compound, space group, system, functional, median mean free path of heat carriers [nm], median group velocity of heat-carrying phonons [km/s], median τph (heat carriers) [ps]
PrPS₄, "I4₁/acd, No. 142", absolute temperature 600 K, r2SCAN meta-GGA, 36, 2.3, 15
K₂MnU₃O₁₁, "R-3c, No. 167", absolute temperature 600 K, r2SCAN+U, 5.4, 2.4, 2.4
ZrSiTe₄, "Cmc2₁, No. 36", absolute temperature 300 K, r2SCAN+rVV10, 50, 1.7, 28
Y3AlVS7, P63, at 600 K, r2SCAN meta-GGA, 16, 2.8, 4.7
Na₂TiF₆, "P321, No. 150", absolute temperature 300 K, r2SCAN meta-GGA, 11, 2.1, 5.4
FeHfSbO6, P42nm, at 600 K, r2SCAN+U, 31, 3.2, 8.7
Ni₃PtSi₄, "P2₁/m, No. 11", absolute temperature 600 K, r2SCAN meta-GGA, 24, 3.0, 7.3
LiBa₂AlS₄, "P2₁/m, No. 11", absolute temperature 300 K, r2SCAN+rVV10, 20, 2.3, 7.9
HgCdS2, P-4m2, at 300 K, r2SCAN+rVV10, 6.1, 1.4, 4.0
Ba₂Zn₇F₁₈, "P-1, No. 2", absolute temperature 300 K, r2SCAN meta-GGA, 18, 2.3, 6.1
MnCrTi(PO4)3, R3c, at 300 K, r2SCAN+U, 34, 3.8, 6.8
Sr₅As₄, "Cmce, No. 64", absolute temperature 300 K, r2SCAN+rVV10, 19, 2.1, 7.5
AgGeO(AsO₄), "C2/c, No. 15", absolute temperature 300 K, r2SCAN meta-GGA, 9.2, 2.4, 4.7
MnCr₂SnO₆, "R3, No. 146", absolute temperature 300 K, r2SCAN+U, 120, 3.7, 26
MgTiSiO₅, "Cc, No. 9", absolute temperature 600 K, r2SCAN meta-GGA, 5.3, 3.8, 1.2
Al₃AsSe₃, "Cm, No. 8", absolute temperature 300 K, r2SCAN+rVV10, 65, 2.2, 29
wurtzstannite Cu₂CdGeS₄, -, absolute temperature 300 K, r2SCAN meta-GGA, 130, 2.2, 44
Ca₃MnO₄, "C2/m, No. 12", absolute temperature 300 K, r2SCAN+U, 11, 3.9, 3.0
Ba₂Mn₂O₅, "Pbam, No. 55", absolute temperature 300 K, r2SCAN+U, 48, 3.1, 13
Ba₂CaCu₂HgO₆ (Hg1212), -, absolute temperature 300 K, r2SCAN meta-GGA, 8.1, 2.3, 4.3
V₃WSe₈, "Cm, No. 8", absolute temperature 600 K, r2SCAN+rVV10, 40, 2.4, 15
VIr₃, "Pm-3m, No. 221", absolute temperature 600 K, r2SCAN meta-GGA, 5.9, 2.2, 3.4
SrSbAsO₆, "P312, No. 149", absolute temperature 600 K, r2SCAN meta-GGA, 15, 3.0, 5.3
MoI3, P63/mcm, at 600 K, r2SCAN+U+rVV10, 9.1, 1.8, 5.4
BaMn₃(P₂O₇)₂, "P2₁/c, No. 14", absolute temperature 300 K, r2SCAN+U, 30, 2.8, 9.7
half-Heusler ZrNiSn, -, absolute temperature 300 K, r2SCAN meta-GGA, 47, 2.9, 14
LaOS, "Cmce, No. 64", absolute temperature 300 K, r2SCAN meta-GGA, 29, 2.8, 11
Ag₂Mn(BO₃)₂, "R-3, No. 148", absolute temperature 600 K, r2SCAN+U, 2.4, 2.6, 1.5
LiBaMnO₃, "Cmcm, No. 63", absolute temperature 300 K, r2SCAN+U, 5.6, 3.0, 2.5
BiSeI, "Pnma, No. 62", absolute temperature 600 K, r2SCAN+rVV10, 5.3, 1.1, 4.3
CaV(BO₃)₂, "P-1, No. 2", absolute temperature 600 K, r2SCAN+U, 7.7, 4.0, 1.7
Sr4SiP4, P42/nmc, at 300 K, r2SCAN+rVV10, 88, 2.8, 27